| formula | method | W_sep [J/m2] | shortest film–substrate distance [Å] | dipole potential step across the interface [eV] |
|---|---|---|---|---|
| Fm-3m K2O(111) on Pnnm InS(010) | r²SCAN+rVV10 | 0.425 | 3.19 | -2.91 |